Computed values

Calculations on hexagonal Ga3Co2Hf in No. 191 with r2SCAN yield a cell volume per atom of 14.1 A^3/atom.
With r2SCAN, we obtain for Pt9InAl2 in P4/mmm an EFG Vzz (In) of 2.92 ×10²¹ V/m², a η of the EFG at In of 0.00, an In quadrupolar coupling magnitude of 54.6 MHz, a highest zero-field quadrupole resonance frequency of the In nuclei of 9.09 MHz, an EFG Vzz (Al) of -0.21 ×10²¹ V/m² and a η of the EFG at Al of 0.00.
With r2SCAN+U, we obtain for orthorhombic NiNd2BaO5 in No. 71 a Ba 5p electron count per atom (filled states) of 5.9, a barium 5p band centre (filled states only, valence band top at zero) of -11.85 eV, a Nd 5d electron count per atom (filled states) of 1.3, a neodymium 5d band centre (filled states only, valence band top at zero) of -2.76 eV, a Ni 3d electron count per atom (filled states) of 8.2 and a nickel 3d band centre (filled states only, valence band top at zero) of -2.83 eV.
Calculations on orthorhombic Ga3SrBa in No. 63 with r2SCAN yield a reflectivity for light of wavelength 450 nm of 41 %, a reflectivity for light of wavelength 550 nm of 45 %, a reflectivity for light of wavelength 633 nm of 53 % and a reflectivity for light of wavelength 650 nm of 53 %.
With r2SCAN+rVV10, we obtain for rhombohedral ZrInS2 in No. 166 a Zr quadrupolar coupling magnitude of 11.8 MHz, a highest zero-field quadrupole resonance frequency of the Zr nuclei of 3.54 MHz, an EFG Vzz (S) of 2.98 ×10²¹ V/m², a η of the EFG at S of 0.00, a S quadrupolar coupling magnitude of 4.99 MHz and a highest zero-field quadrupole resonance frequency of the S nuclei of 2.50 MHz.
With r2SCAN, we obtain for cubic YbBa2SbO6 in No. 225 a bulk elastic modulus of 147 GPa.
Calculations on ThPt2 in I4/mmm with r2SCAN yield a Th 6d electron count per atom (filled states) of 2.6, a mean energy of the filled thorium 6d states measured from the Fermi level of -3.20 eV, a Th 5f electron count per atom (filled states) of 0.6, a mean energy of the filled thorium 5f states measured from the Fermi level of -2.45 eV, a Pt 5d electron count per atom (filled states) of 8.9 and a mean energy of the filled platinum 5d states measured from the Fermi level of -3.49 eV.
Calculations on tetragonal Ga4Rh5W in No. 123 with r2SCAN yield a ρλ along the worst axis of 16.5 ×10⁻¹⁶ Ω m².
With r2SCAN, we obtain for orthorhombic PdRu5Zr6 in No. 71 a ρλ along the worst axis of 17.5 ×10⁻¹⁶ Ω m².
Calculations on orthorhombic C8H6Br2O in No. 19 with HSE06 yield a calculated direct band gap of 4.12 eV and a calculated E_gap with SO coupling of 4.11 eV.
Calculations on rhombohedral Mn3CoO8 in No. 166 with r2SCAN+U yield a cell volume per atom of 10.8 A^3/atom.
Calculations on LiAmF4 in I41/a with r2SCAN yield an energy separation to the next conduction band of the same spin of 2.66 eV and an energy offset ΔE to the next same-spin valence band of 0.00 eV.